Task: estimate the DFT (r2SCAN) result for an In atom (bonded to 6 O at 2.05 to 2.34 Å) in amorphous InGaZnO4 of low density (5.53 g/cm³) (defect-free, quenched sample 5) (remark: such values missed their lab check, which had only other elements; a learned potential made the glass).
Answer: quadrupole coupling C_Q of ¹¹⁵In 142 MHz and field-gradient asymmetry η 0.57

Q: What does DFT (r2SCAN) give for an In atom (bonded to 5 O; 4.00 Å from the defect) at interstitial H (charge -1; as a hydroxyl; nearest metals In at 2.5 Å, Zn at 2.5 Å, In at 2.6 Å, In at 2.6 Å and Zn at 2.7 Å) in non-crystalline In–Ga–Zn oxide with [In]:[Ga]:[Zn] = 2:1:1 (remark: such values missed their lab check, which had only other elements; a learned potential made the glass; metals trap two of the electrons, and in HSE06 such forms are almost never as stable as charge +1)?
A: The quadrupole coupling C_Q of ¹¹⁵In is 191 MHz and the field-gradient asymmetry η is 0.64.

Task: estimate the r2SCAN with semicore states result for an In atom (bonded to 7 O at 2.17 to 2.45 Å) in non-crystalline In–Ga–Zn oxide with [In]:[Ga]:[Zn] = 10:1:1 (quenched sample no. 2, free of defects) (remark: such values missed their lab check, which had only other elements; a learned potential made the glass).
Answer: quadrupole coupling C_Q of ¹¹⁵In 223 MHz

Task: estimate the LAK on r2SCAN geometries result for an In atom (bonded to 6 O at 2.03 to 2.26 Å) in non-crystalline In2O3 (quenched sample no. 1, free of defects) (remark: such values missed their lab check, which had only other elements; a learned potential made the glass; the sign means little, as η is near 1).
Answer: quadrupole coupling C_Q of ¹¹⁵In 180 MHz

Task: estimate the HSE06 on r2SCAN geometries result for an In atom (bonded to 6 O; to 5 O without the defect; 3.48 Å from the defect) at an O vacancy (charge +2; the missing O was bonded to 1 In and 2 Ga; nearest metals Ga at 2.3 Å, Ga at 2.4 Å, In at 2.4 Å, Ga at 3.1 Å and Ga at 3.1 Å) in a-InGaO (In:Ga = 2:1) (remark: such values missed their lab check, which had only other elements; a learned potential made the glass; the structure isn't a minimum in HSE06; includes a lasting rearrangement of the glass).
Answer: quadrupole coupling C_Q of ¹¹⁵In -207 MHz

Task: estimate the HSE06 on r2SCAN geometries result for an In atom (with a share of the trapped electrons; neighbours O at 2.10, 2.18, 2.21 and 2.37 Å; nearest metal Ga at 3.13 Å; 1.67 Å from the defect) at an O vacancy (charge 0; the missing O was bonded to 2 In, 1 Ga and 1 Zn; nearest metals In at 1.7 Å, Zn at 1.9 Å, In at 2.5 Å, Ga at 2.6 Å and Zn at 3.5 Å) in non-crystalline In–Ga–Zn oxide with [In]:[Ga]:[Zn] = 4:2:3 (remark: such values missed their lab check, which had only other elements; a learned potential made the glass; it may ionize in a larger cell).
Answer: quadrupole coupling C_Q of ¹¹⁵In -236 MHz and field-gradient asymmetry η 0.81

Q: What does HSE06 on r2SCAN geometries give for an In atom (bonded to 5 O; 2.55 Å from the defect) at an O vacancy holding two H (charge +2; as one H on metal and a hydroxyl; the missing O was bonded to 1 In, 1 Ga and 1 Zn; nearest metals Ga at 2.1 Å, Zn at 2.5 Å, In at 2.7 Å, Zn at 3.3 Å and Ga at 3.5 Å) in non-crystalline In–Ga–Zn oxide with [In]:[Ga]:[Zn] = 1:3:6 (remark: such values missed their lab check, which had only other elements; a learned potential made the glass)?
A: The quadrupole coupling C_Q of ¹¹⁵In is 247 MHz.

Q: What does DFT (r2SCAN) give for an In atom (bonded to 5 O; to 6 O without the defect; 2.47 Å from the defect) at an O vacancy (charge +2; the missing O was bonded to 3 In and 1 Ga; nearest metals Ga at 2.1 Å, In at 2.5 Å, In at 2.5 Å, In at 2.7 Å and In at 3.3 Å) in non-crystalline In–Ga–Zn oxide with [In]:[Ga]:[Zn] = 3:1:1 (remark: such values missed their lab check, which had only other elements; a learned potential made the glass)?
A: The quadrupole coupling C_Q of ¹¹⁵In is -193 MHz and the field-gradient asymmetry η is 0.57.

Q: What does LAK on r2SCAN geometries give for an In atom (bonded to 5 O; to 6 O without the defect; 2.69 Å from the defect) at an O vacancy (charge 0; the missing O was bonded to 3 In; nearest metals In at 1.8 Å, In at 1.9 Å, In at 2.7 Å, Zn at 3.0 Å and Zn at 3.3 Å) in a-InZnO (In:Zn = 1:1) (remark: such values missed their lab check, which had only other elements; a learned potential made the glass)?
A: The quadrupole coupling C_Q of ¹¹⁵In is 169 MHz.

Task: estimate the HSE06 on r2SCAN geometries result for an In atom (bonded to 5 O; to 6 O without the defect; 2.43 Å from the defect) at an O vacancy (charge 0; the missing O was bonded to 2 In and 1 Ga; nearest metals Ga at 1.6 Å, In at 1.9 Å, In at 2.4 Å, Ga at 3.0 Å and Ga at 3.4 Å) in amorphous In-Ga oxide (In:Ga = 1:2) (remark: such values missed their lab check, which had only other elements; a learned potential made the glass).
Answer: quadrupole coupling C_Q of ¹¹⁵In -139 MHz

Q: What does r2SCAN with semicore states give for an In atom (bonded to 5 O at 2.02 to 2.27 Å) (the lower in coupling of 2 such) in non-crystalline In–Ga–Zn oxide with [In]:[Ga]:[Zn] = 2:2:1 (quenched sample no. 4, free of defects) (remark: such values missed their lab check, which had only other elements; a learned potential made the glass)?
A: The quadrupole coupling C_Q of ¹¹⁵In is 157 MHz.

Q: What does LAK on r2SCAN geometries give for an In atom (with a share of the trapped electrons; neighbours O at 2.17, 2.18, 2.21 and 2.52 Å; nearest metal Zn at 2.73 Å; 3.26 Å from the defect) at interstitial H (charge -1; as a hydroxyl; nearest metals Zn at 2.3 Å, In at 2.6 Å, In at 2.8 Å, Zn at 2.9 Å and In at 2.9 Å) in non-crystalline In–Ga–Zn oxide with [In]:[Ga]:[Zn] = 5:1:6 (remark: such values missed their lab check, which had only other elements; a learned potential made the glass; it may ionize in a larger cell; metals trap two of the electrons, and in HSE06 such forms are almost never as stable as charge +1)?
A: The quadrupole coupling C_Q of ¹¹⁵In is -330 MHz and the field-gradient asymmetry η is 0.18.

Task: estimate the HSE06 on r2SCAN geometries result for an In atom (neighbours O at 2.13, 2.14, 2.17, 2.22 and 2.24 Å; nearest metal Zn at 3.18 Å; 2.02 Å from the defect) at an O vacancy (charge +2; the missing O was bonded to 2 In and 1 Ga; nearest metals Ga at 2.0 Å, In at 2.0 Å, In at 2.9 Å, In at 3.4 Å and Ga at 3.5 Å) in amorphous In-Ga-Zn oxide (In:Ga:Zn = 1:2:1) (remark: such values missed their lab check, which had only other elements; a learned potential made the glass; includes a lasting rearrangement of the glass).
Answer: quadrupole coupling C_Q of ¹¹⁵In -167 MHz and field-gradient asymmetry η 0.72

Q: What does HSE06 on r2SCAN geometries give for an In atom (bonded to 6 O; to 5 O without the defect; 2.64 Å from the defect) at interstitial H (charge -1; as a hydroxyl; nearest metals Zn at 2.3 Å, In at 2.6 Å, Ga at 2.7 Å, In at 2.8 Å and Ga at 2.8 Å) in non-crystalline In–Ga–Zn oxide with [In]:[Ga]:[Zn] = 1:1:4 (remark: such values missed their lab check, which had only other elements; a learned potential made the glass; it may ionize in a larger cell; metals trap two of the electrons, and in HSE06 such forms are almost never as stable as charge +1)?
A: The quadrupole coupling C_Q of ¹¹⁵In is 233 MHz.

Task: estimate the LAK on r2SCAN geometries result for an In atom (bonded to 5 O; 3.90 Å from the defect) at an O vacancy (charge +2; the missing O was bonded to 3 In; nearest metals In at 2.2 Å, In at 2.3 Å, In at 2.3 Å, In at 3.6 Å and In at 3.6 Å) in a-InGaO (In:Ga = 3:1) (remark: such values missed their lab check, which had only other elements; a learned potential made the glass; the sign means little, as η is near 1).
Answer: quadrupole coupling C_Q of ¹¹⁵In -163 MHz

Q: What does HSE06 on r2SCAN geometries give for an In atom (bonded to 5 O; 3.49 Å from the defect) at an O vacancy (charge 0; the missing O was bonded to 1 In and 2 Ga; nearest metals Ga at 1.5 Å, Ga at 1.6 Å, In at 2.3 Å, In at 3.5 Å and Ga at 3.6 Å) in a-InGaO (In:Ga = 1:1) (remark: such values missed their lab check, which had only other elements; a learned potential made the glass; includes a lasting rearrangement of the glass)?
A: The quadrupole coupling C_Q of ¹¹⁵In is -360 MHz.